DFT results

Task: estimate the transition-state theory on rev-vdW-DF2//r2SCAN+rVV10 (no better than guessing on published processes) result for the initial uptake of HfCl4 after the inhibitor (dimethylamino)trimethylsilane (100 Pa; a layer with a one-molecule gap in each cell wherever it stays) on TiN(111), with a full layer of NH in the places of the next N versus amorphous SiO2 with 4.1 OH per nm² (precursor at 10 Pa) (remark: this method missed its lab check on sticking probabilities; first steps on ideal surfaces, not a film's selectivity; one patch of a glass that a learned potential made; the slab has a lower form; this approach missed its lab check on selectivity; uptake on SiO2 may be too high).
Answer: log10 of the uptake rate on NH-covered TiN over that on SiO2 (150 °C) 3.1 and log10 of the uptake rate on NH-covered TiN over that on SiO2 (250 °C) 3.4